DFT results

Within HSE06 + spin-orbit coupling, n-type carriers in aluminum nitride AlN in F-43m is found to have a S at carrier concentration 1e+18 cm⁻³ and T = 600 K of -550 uV/K, a S at carrier concentration 1e+19 cm⁻³ and T = 600 K of -353 uV/K, a S at carrier concentration 1e+20 cm⁻³ and T = 600 K of -168 uV/K and a S at carrier concentration 1e+21 cm⁻³ and T = 600 K of -48 uV/K.
N-type carriers in potassium cadmium oxide K₂Cd₂O₃ in P2₁/c was studied in r2SCAN + spin-orbit coupling, where its S at carrier concentration 1e+18 cm⁻³ and T = 600 K equals -409 uV/K, its S at carrier concentration 1e+19 cm⁻³ and T = 600 K equals -219 uV/K and its S at carrier concentration 1e+20 cm⁻³ and T = 600 K equals -77 uV/K.
Within HSE06 + spin-orbit coupling, p-type conduction in lithium magnesium bromide Li₂MgBr₄ in Cmmm is found to have a S at carrier concentration 1e+18 cm⁻³ and T = 600 K of 741 uV/K, a S at carrier concentration 1e+19 cm⁻³ and T = 600 K of 542 uV/K, a S at carrier concentration 1e+20 cm⁻³ and T = 600 K of 346 uV/K and a S at carrier concentration 1e+21 cm⁻³ and T = 600 K of 161 uV/K.
Within HSE06 + spin-orbit coupling, holes in Si2Se in Cmcm is found to have a S at carrier concentration 1e+18 cm⁻³ and T = 600 K of 396 uV/K, a S at carrier concentration 1e+19 cm⁻³ and T = 600 K of 301 uV/K and a S at carrier concentration 1e+20 cm⁻³ and T = 600 K of 128 uV/K.
Within r2SCAN + spin-orbit coupling, n-type carriers in lead tantalum fluoride PbTaF₇ in P2₁/m is found to have a S at carrier concentration 1e+18 cm⁻³ and T = 600 K of -708 uV/K, a S at carrier concentration 1e+19 cm⁻³ and T = 600 K of -510 uV/K, a S at carrier concentration 1e+20 cm⁻³ and T = 600 K of -313 uV/K and a S at carrier concentration 1e+21 cm⁻³ and T = 600 K of -128 uV/K.
Within HSE06 + spin-orbit coupling, electrons in GeB3 in Imma is found to have a S at carrier concentration 1e+18 cm⁻³ and T = 600 K of -618 uV/K, a S at carrier concentration 1e+19 cm⁻³ and T = 600 K of -420 uV/K, a S at carrier concentration 1e+20 cm⁻³ and T = 600 K of -226 uV/K and a S at carrier concentration 1e+21 cm⁻³ and T = 600 K of -58 uV/K.
Within r2SCAN + spin-orbit coupling, p-type conduction in Sr₃Y(BO₃)₃ in R-3 (remark: The holes are so heavy that they may hop rather than move in bands, which the calculation assumes) is found to have a S at carrier concentration 1e+18 cm⁻³ and T = 600 K of 817 uV/K, a S at carrier concentration 1e+19 cm⁻³ and T = 600 K of 619 uV/K, a S at carrier concentration 1e+20 cm⁻³ and T = 600 K of 420 uV/K and a S at carrier concentration 1e+21 cm⁻³ and T = 600 K of 219 uV/K.
N-type carriers in strontium gold fluoride SrAu₂F₁₂ in P-4m2 was studied in HSE06 + spin-orbit coupling, where its S at carrier concentration 1e+18 cm⁻³ and T = 600 K equals -710 uV/K, its S at carrier concentration 1e+19 cm⁻³ and T = 600 K equals -512 uV/K, its S at carrier concentration 1e+20 cm⁻³ and T = 600 K equals -318 uV/K and its S at carrier concentration 1e+21 cm⁻³ and T = 600 K equals -144 uV/K.